Ga2SiSe (space group I-42d), +3% shear strain between [100] and [001]
functional: r²SCAN
E_onset (α = 10 μm⁻¹): 2.052 eV
R at 589 nm: 40.81 %
optical constant n at 589 nm: 4.453
extinction coefficient at 589 nm: 0.600
optical constant n at 193 nm: 1.309
extinction coefficient at 193 nm: 2.567

defect chalcopyrite MnGa2Se4, +1% [001] uniaxial strain
functional: HSE06
E_onset (α = 10 μm⁻¹): 3.604 eV
R at 589 nm: 19.56 %
optical constant n at 589 nm: 2.586
extinction coefficient at 589 nm: 0.000
optical constant n at 193 nm: 2.454
extinction coefficient at 193 nm: 1.732

trigonal MgAl2SnO6 (space group P-3m1), at 6 GPa
functional: HSE06+D3
E_onset (α = 10 μm⁻¹): 6.525 eV
R at 589 nm: 7.320 %
optical constant n at 589 nm: 1.742
extinction coefficient at 589 nm: 0.015
optical constant n at 193 nm: 1.921
extinction coefficient at 193 nm: 0.142

tetragonal Rb2TlCl5 (space group I4mm)
functional: TM
E_onset (α = 10 μm⁻¹): 2.931 eV
R at 589 nm: 10.89 %
optical constant n at 589 nm: 1.985
extinction coefficient at 589 nm: 0.001
optical constant n at 193 nm: 1.974
extinction coefficient at 193 nm: 0.175

orthorhombic Mg2AsN3 (space group Cmc2_1), strained +1.12% in shear between [100] and [001]
functional: HSE06
E_onset (α = 10 μm⁻¹): 5.504 eV
R at 589 nm: 11.85 %
optical constant n at 589 nm: 2.050
extinction coefficient at 589 nm: 0.000
optical constant n at 193 nm: 2.634
extinction coefficient at 193 nm: 0.617

tetragonal SrTa2O6 (space group P4/mmm)
functional: TPSS
E_onset (α = 10 μm⁻¹): 3.461 eV
R at 589 nm: 16.97 %
optical constant n at 589 nm: 2.401
extinction coefficient at 589 nm: 0.000
optical constant n at 193 nm: 1.106
extinction coefficient at 193 nm: 1.627

orthorhombic N (space group C222_1), at 0.5 GPa
functional: HSE06+D3
E_onset (α = 10 μm⁻¹): 10.20 eV
R at 589 nm: 2.468 %
optical constant n at 589 nm: 1.373
extinction coefficient at 589 nm: 0.000
optical constant n at 193 nm: 1.454
extinction coefficient at 193 nm: 0.000
lab value: N2 (solid) at ambient pressure: refractive index 1.22 (4 K)

MoO3-II (space group P2_1/m)
functional: r²SCAN
E_onset (α = 10 μm⁻¹): 3.387 eV
R at 589 nm: 20.51 %
optical constant n at 589 nm: 2.655
extinction coefficient at 589 nm: 0.000
optical constant n at 193 nm: 1.595
extinction coefficient at 193 nm: 1.302
lab value: MoO3 (Pnma): refractive index 2.3

hexagonal LaCuSe2 (space group P6_3/mmc)
functional: HSE06
E_onset (α = 10 μm⁻¹): 3.631 eV
R at 589 nm: 15.76 %
optical constant n at 589 nm: 2.317
extinction coefficient at 589 nm: 0.000
optical constant n at 193 nm: 2.003
extinction coefficient at 193 nm: 1.468

tetragonal Al5H9 (space group I4mm)
functional: DD-RSH-CAM
E_onset (α = 10 μm⁻¹): 4.407 eV
R at 589 nm: 10.25 %
optical constant n at 589 nm: 1.942
extinction coefficient at 589 nm: 0.000
optical constant n at 193 nm: 1.792
extinction coefficient at 193 nm: 1.133

monoclinic ordered GeSe0.5Te0.5 (space group Cm)
functional: B3LYP
E_onset (α = 10 μm⁻¹): 1.974 eV
R at 589 nm: 42.84 %
optical constant n at 589 nm: 4.698
extinction coefficient at 589 nm: 0.639
optical constant n at 193 nm: 1.471
extinction coefficient at 193 nm: 2.800

tetragonal ordered Ba0.5Ca0.5O (space group P4/nmm)
functional: PBEsol
E_onset (α = 10 μm⁻¹): 4.074 eV
R at 589 nm: 13.58 %
optical constant n at 589 nm: 2.167
extinction coefficient at 589 nm: 0.000
optical constant n at 193 nm: 2.510
extinction coefficient at 193 nm: 1.456

tetragonal CuGa2PSe2 (space group I-4m2)
functional: HSE06
E_onset (α = 10 μm⁻¹): 2.466 eV
R at 589 nm: 27.32 %
optical constant n at 589 nm: 3.173
extinction coefficient at 589 nm: 0.223
optical constant n at 193 nm: 2.696
extinction coefficient at 193 nm: 2.290

tetragonal Tl4CdHgSi2S8 (space group P-42m)
functional: evGW0@r2SCAN
E_onset (α = 10 μm⁻¹): 3.099 eV
R at 589 nm: 21.46 %
optical constant n at 589 nm: 2.726
optical constant n at 193 nm: 2.442
extinction coefficient at 193 nm: 2.005

trigonal Sr3Ga3Si2SbO14 (space group P321)
functional: r2SCAN0
E_onset (α = 10 μm⁻¹): 7.335 eV
R at 589 nm: 6.217 %
optical constant n at 589 nm: 1.664
extinction coefficient at 589 nm: 0.000
optical constant n at 193 nm: 1.859
extinction coefficient at 193 nm: 0.000

tetragonal Sr2GeO4 (space group I4/mmm)
functional: BEEF-vdW
E_onset (α = 10 μm⁻¹): 3.646 eV
R at 589 nm: 12.63 %
optical constant n at 589 nm: 2.102
extinction coefficient at 589 nm: 0.000
optical constant n at 193 nm: 2.461
extinction coefficient at 193 nm: 0.960